Task: estimate the ωB97M-V//ωB97X-D3(BJ) result for gaseous Rh(acac)2 (name: bis(acetylacetonato)rhodium).
Answer: weight of Rh-centered 4d orbitals in the relaxed anion's excess-electron orbital 81 %, weight of Rh-centered 5s orbitals in the relaxed anion's excess-electron orbital 14 % and excess-electron orbital RMS radius (optimised anion) 1.3 Å

Task: estimate the transition-state theory on HSE06-D3(BJ)//r2SCAN+rVV10 result for the reaction O-H* + Ru(C6H6)(chd) → O-Ru(C6H6)(chd·H)* (Ru(C6H6)(chd) = (benzene)(1,3-cyclohexadiene)ruthenium) on Cu2O(100) with 5.6×10¹⁴ cm⁻² bridging OH (copper native oxide model) (1.43 nm² slab cell, gas phase at 10 Pa) (remark: r2SCAN+rVV10 missed its lab check on sticking probabilities; a lower path may exist; with estimated vibrations).
Answer: common logarithm of the forward reaction rate coefficient (per second, from the adsorbed state) at 250 °C -4.5

Q: What does r2SCAN with HSE06 band edges give for Y replacing Ti (Y_Ti) in tetragonal barium titanate (remark: the perfect host is probably unstable at 0 K; a further charge may be stable; this method missed its lab check)?
A: The maximum stable charge state is 0.00 e and the lowest stable defect charge state is -1 e.

Task: estimate the transition-state theory on optB88-vdW//r2SCAN+rVV10 (no better than guessing on published processes) result for the initial uptake of RuO4 with no inhibitor on bare C54-TiSi2(001) surface relative to amorphous SiO2 (OH density 4.1 nm⁻²) (partial pressure of the precursor: 10 Pa) (remark: r2SCAN+rVV10 missed its lab check on sticking probabilities; first steps on ideal surfaces, not a film's selectivity; one patch of a glass that a learned potential made; the limits are for a further step that takes 1 s or no time; the slab has a lower form; this approach missed its lab check on selectivity; uptake on TiSi2(001) may be too high).
Answer: lower bound on log₁₀(r_TiSi2(001)/r_SiO2) at 150 °C 10.1, lower bound on log₁₀(r_TiSi2(001)/r_SiO2) at 250 °C 9.0, lower bound on log₁₀(r_TiSi2(001)/r_SiO2) at 350 °C 8.2, upper limit of log10 of the uptake rate on TiSi2(001) over that on SiO2 at 150 °C 22.2, upper limit of log10 of the uptake rate on TiSi2(001) over that on SiO2 at 250 °C 21.1 and upper limit of log10 of the uptake rate on TiSi2(001) over that on SiO2 at 350 °C 20.3

Q: What does HSE06 ΔSCF on r2SCAN geometries give for the O atom (of those within 4 Å) whose 1s level changes most at an O vacancy (charge +2) in amorphous ternary oxide containing indium and gallium in a mole ratio of 1 to 1 (remark: not checked against measurements; a learned potential made the glass; without the cell's charged background, about 0.2 eV higher per unit of positive charge; some sites include a lasting rearrangement of the glass)?
A: The O 1s ⟨ΔEb⟩ over 16 sites (zero at the mean O binding energy of the film without defects) is 0.31 eV, the O 1s chemical shift with respect to the average O 1s binding energy in the defect-free film, lowest of 16 sites is -0.86 eV, the O 1s core-level shift (CLS) from the mean O 1s BE of the defect-free film, maximum across 16 sites is 1.11 eV, the O 1s core-level binding energy shift relative to the O average in the defect-free film, averaged over the 4 sites bonded to 2 In and 1 Ga is 0.28 eV and the O 1s core-level binding energy shift relative to the O average in the defect-free film, averaged over the 6 sites bonded to 1 In and 2 Ga is 0.17 eV.

Q: What does transition-state theory on rev-vdW-DF2//r2SCAN+rVV10 give for the reaction MoCl5 → MoCl4* + Cl* at a full inhibitor layer of trimethylamine (bound by NMe3 → C3H8N* + ½ H2; 3.4 per nm²) on bare W(110) (1.48 nm² cell, gas at 10 Pa) (remark: not checked against measurements; with estimated vibrations)?
A: The Arrhenius activation energy of the reaction from the adsorbed state at 400 °C is 0.33 eV, the common logarithm of the forward reaction rate coefficient (per second, from the adsorbed state) at 400 °C is 10.7, the common logarithm of the rate coefficient for the reverse process (per second) at 400 °C is 12.9 and the base-10 logarithm of the per-site forward rate in s⁻¹ at 400 °C, assuming no reverse reaction is 4.1.

Task: estimate the r2SCAN-D4//ωB97X-D3(BJ) result for the gas-phase dissociative electron attachment e⁻ + Ge(SiH3)4 → Ge(SiH3)3⁻ + SiH3 (remark: not checked against measurements).
Answer: 0 K thermochemical threshold energy 0.30 eV

Task: estimate the rev-vdW-DF2 result for Ta(HCl)(NH)Cl3* dissociation into Ta(NH)Cl3* + HCl* on the nitrogen-terminated (10-11) surface of ε-TaN (remark: this method missed its lab check; a reactant or product has no intact minimum).
Answer: energy barrier for the surface reaction from the adsorbed initial state 0.06 eV